With r²SCAN, we obtain for triclinic Zr15GeO32 (P1) a bulk modulus B_0 of 194 GPa.
With r²SCAN, we obtain for LiPd6Pb (P63/mmc) a bulk modulus B_0 of 138 GPa.
With r2SCAN+rVV10, we obtain for monoclinic ZnIn2SeS3 (P2/m) a bulk modulus B_0 of 45 GPa.
Calculations on Zr2TcOs (Fm-3m) with r²SCAN yield a bulk modulus B_0 of 202 GPa.
Calculations on orthorhombic Cu2SnSeS2 (Imm2) with r2SCAN+rVV10 yield a bulk modulus B_0 of 74 GPa.
With r2SCAN+rVV10, we obtain for triclinic AgHg3Cd8Se12 (P1) a bulk modulus B_0 of 54 GPa.
With r²SCAN, we obtain for Ta3S4 (P63/m) a bulk modulus B_0 of 102 GPa.
Calculations on hexagonal YGa2 (P6/mmm) with PBEsol yield a bulk modulus B_0 of 82 GPa.
With r2SCAN+rVV10, we obtain for trigonal Rb4Au6Se3S2 (P31m) a bulk modulus B_0 of 18 GPa.
Calculations on tetragonal Nb5Al3 (I4/mcm) with r2SCAN+rVV10 yield a bulk modulus B_0 of 166 GPa.
With r2SCAN+rVV10, we obtain for monoclinic HfTa2Se6 (C2/m) a bulk modulus B_0 of 41 GPa.
Calculations on monoclinic ZnTiNb2O8 (P2) with r²SCAN yield a bulk modulus B_0 of 175 GPa.
Calculations on orthorhombic YNi5B2 (Immm) with r²SCAN yield a bulk modulus B_0 of 196 GPa.
Calculations on HfMn6Sn6 (P6/mmm) with r²SCAN yield a bulk modulus B_0 of 66 GPa.
Calculations on monoclinic Sm2SiO5 (P2_1/c) with r²SCAN yield a bulk modulus B_0 of 129 GPa.
Calculations on cubic Mg24Ni7MnO32 (Pm-3m) with r2SCAN+U yield a bulk modulus B_0 of 176 GPa.
Calculations on tetragonal Ca2Eu2In2N (I4_1/amd) with r²SCAN yield a bulk modulus B_0 of 45 GPa.
With r²SCAN, we obtain for monoclinic Cu2CdSiTe2S2 (C2) a bulk modulus B_0 of 65 GPa.
Calculations on cubic YCu6O8 (Fm-3m) with r²SCAN yield a bulk modulus B_0 of 144 GPa.
Calculations on In5As3S3 (Cm) with r2SCAN+rVV10 yield a bulk modulus B_0 of 39 GPa.
Calculations on orthorhombic KAuHg (Pnma) with r²SCAN yield a bulk modulus B_0 of 32 GPa.
Calculations on RbCrF6 (R-3) with r2SCAN+U yield a bulk modulus B_0 of 18 GPa.
With r²SCAN, we obtain for L12 CrPd3 a bulk modulus B_0 of 169 GPa.
Calculations on Ca3NdMn4O12 (Pm) with r²SCAN yield a bulk modulus B_0 of 195 GPa.